{Ca10Y2}[Hf8](Al10Si2)O48:Ce by DFT (PBEsol) => host lattice parameter 12.405 angstrom
{Lu12}[Al4Ga4](Al8Ga4)O48:Ce by DFT (PBEsol) => host lattice parameter 11.947 angstrom